Simulation summary

PBEsol on HSE06 geometries run on cubic Y2O3 (space group Ia-3), Al on Y's site next to Ca on Y's site, charge 0, spin 1/2, on the Y site with 6 O at a mean 2.28 Å and the Y site with 6 O at a mean 2.28 Å, about C1 symmetry, nucleus: Y with 6 O at 2.22 to 2.40 Å, 2.22 Å from the atom with the most spin (remark: a lower, rearranged state exists; the isotropic part lacks core polarization) finished: isotropic ⁸⁹Y hyperfine coupling a = 7.79 MHz, axial ⁸⁹Y hyperfine coupling b (A∥ = a + 2b) = 0.14 MHz